Calculations on a Cl atom (bonded to P; one of 3 alike) of intact adsorbed POCl3 on uncovered (111) face of copper (at a coverage of 1.14/nm²) with r2SCAN on r2SCAN+rVV10 geometries (remark: at best metastable, as a reacted form is lower) yield a Bader charge of Cl (ground state) of -0.56 e, a Bader charge of Cl (with the core hole, counting its charge) of 0.01 e and an adsorbate's gain of Bader electrons with the core hole (which overstates the charge transfer) of 0.88. Calculations on a surface Cl atom (bonded to Al of the adsorbate; 3.0 Å above the adsorbate-free surface's top heavy atom) beside reacted AlMe2(OiPr) (split into C4H10AlClO (with Cl from the slab, with no bond to the surface) and CH3 (on Si)) on Si(111), with one Cl on each top Si atom (coverage 0.87 per nm²) with r2SCAN on r2SCAN+rVV10 geometries (remark: other products may be lower) yield a Bader charge of Cl (ground state) of -0.82 e and a Bader charge of Cl (with the core hole, counting its charge) of 0.01 e. Calculations on a Cl atom (in Cl4Si2; bonded to Si, and to Ga of the surface; one of 2 alike) of reacted Si2Cl6 (split into Cl4Si2 (on Ga and N) and 2 × Cl (on Ga)) on GaN(101̄0) (clean surface) (at a coverage of 1.01/nm²) with r2SCAN on r2SCAN+rVV10 geometries (remark: other products may be lower) yield a Bader charge of Cl (ground state) of -0.70 e, a Bader charge of Cl (with the core hole, counting its charge) of -0.03 e, an adsorbate's gain of Bader electrons with the core hole (which overstates the charge transfer) of 0.24 and a range of the initial-state Cl 2p3/2 shifts over the like atoms (highest less lowest) of 0.10 eV. Calculations on a Cl atom (bonded to Si of the surface) of reacted TiCl4 (split into Cl3Ti (on Ge and Si) and Cl (on Si)) on bare Si0.5Ge0.5(100), with buckled dimers (p(2×2)) (coverage 0.82 per nm²) with r2SCAN on r2SCAN+rVV10 geometries (remark: one random arrangement of the alloy; other products may be lower) yield a Bader charge of Cl (ground state) of -0.77 e, a Bader charge of Cl (with the core hole, counting its charge) of -0.03 e and an adsorbate's gain of Bader electrons with the core hole (which overstates the charge transfer) of 0.16. With r2SCAN on r2SCAN+rVV10 geometries, we obtain for a Cl atom (in Cl3HMoO; bonded to Mo) of the adsorbed product of the step O-MoCl4* + H2O → O-MoCl3(OH)* + HCl (earlier: MoCl5 binds at O-H and loses Cl as HCl) on surface-hydroxylated m-HfO₂(1̄11) (2.3 OH_t and 2.3 OH_br per nm²) (at a coverage of 0.76/nm²) (remark: the product may have lower forms) a Bader charge of Cl (ground state) of -0.53 e, a Bader charge of Cl (with the core hole, counting its charge) of 0.10 e and an adsorbate's gain of Bader electrons with the core hole (which overstates the charge transfer) of 0.31. With r2SCAN on r2SCAN+rVV10 geometries, we obtain for a Cl atom (bonded to W) of intact adsorbed WCl5 on pristine C54 TiSi₂(001) (at a coverage of 0.64/nm²) (remark: the thin slab distorts; the surface is metastable, as it has a lower form; at best metastable, as a reacted form is lower; a charge-transfer final state, so the main line may lie higher) a Bader charge of Cl (with the core hole, counting its charge) of 0.03 e and an adsorbate's gain of Bader electrons with the core hole (which overstates the charge transfer) of 0.80. Calculations on a Cl atom (bonded to 3 Pd of the surface; one of 2 alike) of reacted Si2Cl6 (split into Cl3Si (on Pd), 2 × Cl (on Pd) and ClSi (on Pd)) on uncovered (111) face of palladium (at a coverage of 0.95/nm²) with r2SCAN on r2SCAN+rVV10 geometries (remark: other products may be lower) yield a Bader charge of Cl (ground state) of -0.39 e, a Bader charge of Cl (with the core hole, counting its charge) of 0.01 e and an adsorbate's gain of Bader electrons with the core hole (which overstates the charge transfer) of 0.70. With r2SCAN on r2SCAN+rVV10 geometries, we obtain for a Cl atom (bonded to Ga, and to Ir of the surface) of intact adsorbed GaCl3 on Ir(111) surface with a 1/4 ML (2×2) oxygen overlayer in fcc hollow sites (at a coverage of 0.98/nm²) (remark: at best metastable, as a reacted form is lower) a Bader charge of Cl (ground state) of -0.47 e, a Bader charge of Cl (with the core hole, counting its charge) of 0.04 e and an adsorbate's gain of Bader electrons with the core hole (which overstates the charge transfer) of 0.44. With r2SCAN on r2SCAN+rVV10 geometries, we obtain for a Cl atom (bonded to Hf, and to 2 Ga of the surface) of intact adsorbed HfCl4 on bare β-Ga₂O₃ (010) surface (at a coverage of 0.73/nm²) (remark: the surface is metastable, as it has a lower form; at best metastable, as a reacted form is lower; a bond of the surface opens) a Bader charge of Cl (ground state) of -0.60 e, a Bader charge of Cl (with the core hole, counting its charge) of 0.03 e and an adsorbate's gain of Bader electrons with the core hole (which overstates the charge transfer) of 0.28. Calculations on the Cl–vacancy complex in Fe (elemental iron) [Im3̄m, cubic] (ferromagnetic state, Cl–Fe coordination number 14) with RPBE yield a Bader charge of Cl of -0.71 e, a Bader volume of Cl of 14.9 Å³, a magnetic moment of Cl of 0.12 μB and a change in total magnetic moment from the perfect crystal of -0.1 μB. With r2SCAN, we obtain for interstitial Cl diffusion in V (vanadium metal) [Im3̄m, cubic] (Cl in 8-fold V coordination at the rate-determining saddle point for three-dimensional diffusion) (remark: run without spin, though r2SCAN would give the crystal moments) a Bader charge of Cl of -1.20 e and a Bader volume of Cl of 14.8 Å³.